Calculations on monoclinic Y$_{15}$FeO$_{16}$(O$_2$)$_8$ [Cm] with r2SCAN meta-GGA (remark: the magnetic order is undecided) yield a net magnetic moment of 0.1 μB per atom. With r2SCAN meta-GGA, we obtain for tetragonal Sc$_2$NiAg [P4/mmm] a root-mean-square Fermi velocity of 5.27 10⁵ m/s, a plasma frequency along a of 5.46 eV, a plasma frequency along b of 5.46 eV and a plasma frequency along c of 5.39 eV. Calculations on orthorhombic CaRh$_2$O$_4$ [Pnma] with HSE06 hybrid DFT yield a complexity factor of the electrons in HSE06 of 1, an electron mass in HSE06, in the lightest direction of 0.96 mₑ, an electron mass in HSE06, in the heaviest direction of 1.23 mₑ, a least vertical distance from the electrons' band to the next, near its edge, in HSE06 of 0.37 eV, an assured complexity factor of the electrons in HSE06 of 1 and an assured density-of-states mass of the electrons in HSE06 of 1.07 mₑ. Calculations on FeHg7As8P8 [P1] with r²SCAN+rVV10 yield a shear modulus of 17 GPa and a Young's modulus of 44 GPa. Calculations on the (11$\bar{2}$0) surface plane of rhombohedral CdAlSbS [R3m] with PET-MAD, on structures that it relaxed and DFT didn't (remark: on (11−20), with the saddle 0.44 eV below the gas) yield a barrier to splitting gaseous H2O by a learned potential, which relaxed the structures of 0.00 eV. Calculations on orthorhombic Zr$_2$Al$_3$ [Fdd2] with RPBE (remark: −0.95 eV and −0.60 eV on other faces) yield an adsorption energy of H by RPBE of -0.93 eV. With DFT (PBEsol), we obtain for orthorhombic Cu$_2$SnSe$_2$S [Cmc2$_1$] a formation energy of -0.3 eV per atom. With r2SCAN meta-GGA, we obtain for orthorhombic CaMg$_4$Ga$_2$ [Cmmm] a net magnetic moment of 0.0 μB per atom. With r²SCAN+U, we obtain for a neutral O vacancy in Zn2Ni11O13 [Immm] a change of the net moment by a vacancy of 0.00 μB. With the study of doping limits (r²SCAN, against HSE06's band edges), we obtain for two-layer pseudowollastonite (calcium metasilicate) a n-type doping limit below the conduction-band bottom of 0.89 eV and a p-type doping limit above the valence-band top of 1.15 eV. With r2SCAN meta-GGA, we obtain for the (110) surface of NiZr3N3 [P4/mmm] (no spin) a surface energy of 1.7 J/m². Calculations on the (0001) surface plane of rhombohedral Sc$_2$Ta$_2$C$_3$ [R$\bar{3}$m] with r2SCAN meta-GGA (remark: on (0001), next to Sc) yield a barrier to splitting adsorbed NH3 in r2SCAN of 0.37 eV, a transition-state energy for splitting NH3 in r2SCAN of -0.629 eV and an energy of NH3's fragments side by side in r2SCAN of -3.35 eV. With r2SCAN meta-GGA, we obtain for the (010) surface plane of monoclinic SrCoRuO$_5$ [P2$_1$/c] an ionization potential of 4.7 eV. Calculations on rhombohedral Bi$_2$GeS$_4$ [R$\bar{3}$m] with vdW-DF3-opt2 yield a net magnetic moment of 0.0 μB per atom. Calculations on trigonal HfTa$_2$C$_3$ [P$\bar{3}$m1] with r2SCAN meta-GGA yield a net magnetic moment of 0.0 μB per atom. With r2SCAN meta-GGA, we obtain for monoclinic SrAlTaO$_5$ [C2/c] a volume of 13 Å³ per atom.